Cs2InCrI6 [Fm-3m] by DFT-PBEsol (remark: not the ground state) → net magnetization 0.30 μ_B/atom